Simulation summary

Formula & Symmetry & System & Functional & Remark & Defect formation energy [eV] \\
\hline
WMoS2Se2 & P-6m2 & neutral Se-on-S antisite, 24-atom cell, from the pure elements & DFT-PBEsol & doubtful: it includes the strain energy of another functional's geometry & 0.6 \\